With rev-vdW-DF2, we obtain for the (11-20) face of Sn2Pd4MgSr in R-3m (t_film = 11.3 Å) a vacuum work function of 3.99 eV.
With HSE06, we obtain for the (10-10) face of Al5NiSc3 in P-62m (t_film = 5.8 Å) a vacuum work function of 3.66 eV.
Calculations on the (1 0 0) face of Cu2GdSi2 in I4/mmm (t_film = 5.9 Å) with r²SCAN yield a vacuum work function of 4.35 eV.
Calculations on a two-dimensional structure of Ni5AsTe2 with MS-PBEl yield a vacuum work function of 4.16 eV.